DFT results

At the HSE06 hybrid DFT level, a vacancy of N next to interstitial H in Si2N2O in Cmc21 (charge -1, spin 1/2, about C1 symmetry) (remark: this charge is never the stable one) shows a sum of H atomic spin populations of 0.13 electrons, a sum of N atomic spin populations of 0.19 electrons, a sum of O atomic spin populations of 0.06 electrons and a sum of Si atomic spin populations of 0.62 electrons.

At the HSE06 hybrid DFT level, the La_Hf-H_i complex in m-hafnia (q = +1, S = 1/2, approximately C1 symmetry) shows a sum of H atomic spin populations of 0.00 electrons, a sum of Hf atomic spin populations of -0.03 electrons, a sum of La atomic spin populations of 0.02 electrons and a sum of O atomic spin populations of 1.00 electrons.

At the HSE06 hybrid DFT level, the V_Zn-H_i complex in B4 zinc oxide (q = 0, S = 1/2, approximately C1 symmetry) shows a sum of H atomic spin populations of 0.00 electrons, a sum of O atomic spin populations of 0.98 electrons and a sum of Zn atomic spin populations of 0.02 electrons.

At the DD-PBE0 on HSE06 geometries level, the H_i-H_i complex in alpha-quartz silica in P3_221, No. 154 (q = -1, S = 1/2, approximately C2 symmetry) (remark: this charge is never the stable one) shows a sum of H atomic spin populations of 0.82 electrons, a sum of O atomic spin populations of 0.13 electrons and a sum of Si atomic spin populations of 0.05 electrons.

At the HSE06 hybrid DFT level, N on O's site next to interstitial H in HfSiO4 in I41/amd (charge -1, spin 1/2, about C1 symmetry) (remark: this charge is never the stable one) shows a sum of H atomic spin populations of 0.01 electrons, a sum of Hf atomic spin populations of 0.69 electrons, a sum of N atomic spin populations of 0.00 electrons, a sum of O atomic spin populations of 0.25 electrons and a sum of Si atomic spin populations of 0.04 electrons.

At the DD-PBE0 on HSE06 geometries level, N on O's site next to interstitial H in rutile SnO2 in P42/mnm (charge +1, spin 1/2, about Cs symmetry) (remark: a lower, rearranged state exists) shows a sum of H atomic spin populations of 0.00 electrons, a sum of N atomic spin populations of 0.94 electrons, a sum of O atomic spin populations of 0.08 electrons and a sum of Sn atomic spin populations of -0.02 electrons.

According to r2SCAN on HSE06 geometries, the Sn_Si-H_i complex in diamond cubic silicon in Fd-3m, No. 227 (q = 0, S = 1/2, approximately C_3v symmetry) (remark: this charge is never the stable one; sensitive to the k-mesh) has a sum of H atomic spin populations of 0.07 electrons, a sum of Si atomic spin populations of 0.68 electrons and a sum of Sn atomic spin populations of 0.25 electrons.

At the r2SCAN on HSE06 geometries level, the H_i-H_i complex in rock salt magnesium oxide (charge -1, spin 1/2, about D2h symmetry) (remark: this charge is never the stable one) shows a sum of H atomic spin populations of 0.66 electrons, a sum of Mg atomic spin populations of 0.07 electrons and a sum of O atomic spin populations of 0.27 electrons.